DFT results

[HISS] interstitial O near the amorphous-SiO2-on-amorphous-InGaZnO4 interface (model 2), in amorphous InGaZnO4, 1.1 Å from interface 2, coordinated by 2 In and 1 Zn in charge state +2 and by 2 In and 1 Zn in charge state -2 (remark: one site in one model; the defect moves or rebonds away from this site; the same calculation in HSE06 missed its lab check): Fermi level above the amorphous InGaZnO4 VBM at which charge states +1 and 0 have equal formation energy = 1.67 eV
[HISS] oxygen vacancy (V_O) close to the interface between amorphous HfO2 and amorphous InGaZnO4, site with 1 Ga and 2 In neighbors in amorphous InGaZnO4, 5.2 Å away from interface 2 (remark: one site in one model; the glass itself may hold the carrier; includes a wider rearrangement of the stack; not converged with the cell's size; a lower structure may be missing; the same calculation in HSE06 missed its lab check): Fermi level above the amorphous InGaZnO4 VBM at which charge states +2 and 0 have equal formation energy = 3.34 eV